## MgZnY$_{4}$O$_{8}$ (space group F$\bar{4}$3m, #216)
r2SCAN+D3(BJ) results
hole mass (harmonic mean over directions): 1.272 m_e
highest zone-centre vibration of the computed cell: 563.6 cm⁻¹
energy of mixing from ZnY2O4 and MgY2O4 in the Fd-3m structure: -0.755 meV/atom

## ordered OsSi$_{0.75}$Ge$_{0.25}$ (space group R3, #146)
SCAN results
hole mass (harmonic mean over directions): 0.812 m_e

## Cd$_{4}$In$_{6}$O$_{12}$Te (space group I$\bar{4}$3m, #217)
PBEsol results
remark: doubtful
hole mass (harmonic mean over directions): 0.446 m_e

## BiMoN$_{3}$ (space group Pmc2$_{1}$, #26)
r2SCAN+SOC results
hole mass (harmonic mean over directions): 0.474 m_e

## SrSiP$_{2}$ (space group I$\bar{4}$2d, #122)
PBEsol results
hole mass (harmonic mean over directions): 0.379 m_e
shear modulus (Hill average): 27.54 GPa
Young's modulus (Hill average): 71.46 GPa
elastic constant C11: 139.5 GPa
elastic constant C12: 57.32 GPa
elastic constant C13: 35.76 GPa

## BeSiBiSb (space group Cc, #9)
SCAN+rVV10 results
hole mass (harmonic mean over directions): 0.149 m_e
energy of mixing from BeSiSb2 and BeSiBi2 in the I-42d structure: 1.093 meV/atom

## SrMgO2 (space group P4/nmm)
r²SCAN results
remark: doubtful
hole mass (harmonic mean over directions): 1.499 m_e

## magnesium scandium selenide (space group R$\bar{3}$m, #166)
r2SCAN+rVV10 results
hole mass (harmonic mean over directions): 1.155 m_e

## NaK$_{2}$OCl (space group P4/mbm, #127)
PBEsol results
remark: doubtful
hole mass (harmonic mean over directions): 1.355 m_e

## NaCl-type cesium fluoride, +0.75% biaxial strain in the (001) plane
PBEsol results
remark: doubtful
hole mass (harmonic mean over directions): 1.783 m_e

## Sr$_{2}$CuAg$_{3}$Te$_{4}$ (space group C222, #21)
WC results
hole mass (harmonic mean over directions): 0.444 m_e

## Cs2SbOF5 (space group I4mm)
LDA results
remark: doubtful
hole mass (harmonic mean over directions): 2.556 m_e